Simulation summary

gaseous AlF3(thf), name: trifluoro(tetrahydrofuran)aluminium
functional: ωB97M-V//ωB97X-D3(BJ)
C(2p) character of the attached electron's orbital in the anion's rearranged structure: 84 %
O(2p) character of the attached electron's orbital in the anion's rearranged structure: 8 %
H(1s) character of the attached electron's orbital in the anion's rearranged structure: 6 %
root-mean-square radius of the orbital occupied by the excess electron in the rearranged anion: 1.7 Å

gaseous CuCp2, name: bis(cyclopentadienyl)copper
functional: ωB97M-V//ωB97X-D3(BJ)
C(2p) character of the attached electron's orbital in the anion's rearranged structure: 71 %
Cu(3d) character of the attached electron's orbital in the anion's rearranged structure: 28 %
root-mean-square radius of the orbital occupied by the excess electron in the rearranged anion: 2.5 Å

gaseous Ru(C6H6)2, name: bis(benzene)ruthenium
functional: ωB97M-V//ωB97X-D3(BJ)
remark: the ion is at best metastable
C(2p) character of the attached electron's orbital in the anion's rearranged structure: 68 %
Ru(4d) character of the attached electron's orbital in the anion's rearranged structure: 29 %
root-mean-square radius of the orbital occupied by the excess electron in the rearranged anion: 2.3 Å

gaseous GaF3(C2H4), name: (ethylene)trifluorogallium
functional: ωB97M-V//ωB97X-D3(BJ)
C(2p) character of the attached electron's orbital in the anion's rearranged structure: 82 %
Ga(4s) character of the attached electron's orbital in the anion's rearranged structure: 6 %
F(2p) character of the attached electron's orbital in the anion's rearranged structure: 4 %
root-mean-square radius of the orbital occupied by the excess electron in the rearranged anion: 1.7 Å

gaseous CF3CH2CF3, name: 1,1,1,3,3,3-hexafluoropropane
functional: ωB97M-V//ωB97X-D3(BJ)
remark: the ion is at best metastable
C(2p) character of the attached electron's orbital in the anion's rearranged structure: 60 %
F(2p) character of the attached electron's orbital in the anion's rearranged structure: 18 %
C(2s) character of the attached electron's orbital in the anion's rearranged structure: 11 %
H(1s) character of the attached electron's orbital in the anion's rearranged structure: 6 %
root-mean-square radius of the orbital occupied by the excess electron in the rearranged anion: 1.6 Å

gaseous Al(O2CH)3, name: tris(formato)aluminium
functional: ωB97M-V//ωB97X-D3(BJ)
remark: the ion is at best metastable
C(2p) character of the attached electron's orbital in the anion's rearranged structure: 53 %
O(2p) character of the attached electron's orbital in the anion's rearranged structure: 31 %
C(2s) character of the attached electron's orbital in the anion's rearranged structure: 6 %
root-mean-square radius of the orbital occupied by the excess electron in the rearranged anion: 1.4 Å